Within rSCAN, Al16 Rh7 Ti6 (space group Fm$\bar{3}$m) (remark: doubtful: it includes the strain energy of another functional's geometry) is found to have an enthalpy of formation of -0.81 eV atom⁻¹.

In4 Mg1 Mn1 S5 Se3 (space group Cm) was studied in DFT (PBEsol), where its enthalpy of formation equals -0.64 eV atom⁻¹.

Within PET-OMAD-S (machine-learned potential), BaMg6Ag2Au2 (space group Amm2) is found to have an enthalpy of formation of -0.37 eV atom⁻¹.

Within r2SCAN meta-GGA, Ti4CSb2 (space group I4/mmm) is found to have an enthalpy of formation of -0.68 eV atom⁻¹.

Within HSE06 hybrid DFT, Nb4VSn2 (space group R-3m) (remark: doubtful: it includes the strain energy of another functional's geometry) is found to have an enthalpy of formation of -0.21 eV atom⁻¹.

Ca2 Cl3 O2 (space group C2/m) was studied in TM (remark: doubtful: it includes the strain energy of another functional's geometry), where its enthalpy of formation equals -1.99 eV atom⁻¹.

Within r2SCAN+SOC, Ba3 Ca1 Sr3 (space group P6$_3$/m) (remark: doubtful: it includes the strain energy of another functional's geometry) is found to have an enthalpy of formation of 0.02 eV atom⁻¹.

Ca1 La3 Pt2 (space group Pmc2$_1$) was studied in HSE06 hybrid DFT (remark: doubtful: it includes the strain energy of another functional's geometry), where its enthalpy of formation equals -0.86 eV atom⁻¹.